Simulation summary

formula; system; functional; remark; ¹⁷O C_Q [MHz]
low-density a-InGaZnO₄ model with ρ = 5.24 g·cm⁻³; "O atom (bonded to 3 In and 1 Ga; 3.83 Å from the defect) at an O vacancy (charge 0; the missing O was bonded to 2 Ga and 1 Zn; nearest metals Ga at 1.4 Å, Ga at 1.6 Å, Zn at 2.2 Å, Ga at 3.3 Å and In at 3.3 Å)"; LAK on r2SCAN geometries; "such values missed their lab check; a learned potential made the glass"; -2.47